Simulation summary

Gd2Ti2O7 (gadolinium titanate) [#227] by DFT-r2SCAN => nearest neighbours (Ti–O) 1.96 Å, nearest neighbours (Gd–O) 2.20 Å
Ba2CuGe [#160] by r²SCAN+rVV10 => nearest neighbours (Cu–Ge) 2.57 Å, nearest neighbours (Ba–Cu) 3.31 Å, nearest neighbours (Ba–Ge) 3.31 Å
CrTeSe [#12] by r²SCAN+rVV10 => nearest neighbours (Cr–Se) 2.50 Å, nearest neighbours (Cr–Te) 2.68 Å
CaBi2O6 [#162] by DFT-r2SCAN => nearest neighbours (Bi–O) 2.11 Å, nearest neighbours (Ca–O) 2.41 Å
SrSnS3 [#62] by DFT-r2SCAN => nearest neighbours (Sn–S) 2.46 Å, nearest neighbours (Sr–S) 3.08 Å
rock-salt lead sulphide by r²SCAN+rVV10 => nearest neighbours (Pb–S) 2.97 Å
ZnAl2Se4 [Fd-3m] by DFT-r2SCAN => nearest neighbours (Zn–Se) 2.46 Å, nearest neighbours (Al–Se) 2.56 Å
NbNiP [#62] by DFT-r2SCAN => nearest neighbours (Ni–P) 2.27 Å, nearest neighbours (Nb–P) 2.59 Å
NiPt4 [#87] by DFT-r2SCAN => nearest neighbours (Pt–Pt) 2.71 Å, nearest neighbours (Ni–Pt) 2.72 Å
Ca2CuSi [#160] by r²SCAN+rVV10 => nearest neighbours (Cu–Si) 2.36 Å, nearest neighbours (Ca–Cu) 3.05 Å, nearest neighbours (Ca–Si) 3.05 Å
Ga2Ti7O6 [#12] by DFT-r2SCAN => nearest neighbours (Ti–O) 1.91 Å, nearest neighbours (Ga–Ti) 2.63 Å
CoSO4 (cobalt sulphate) [#63] by r²SCAN+U => nearest neighbours (S–O) 1.46 Å, nearest neighbours (Co–O) 2.02 Å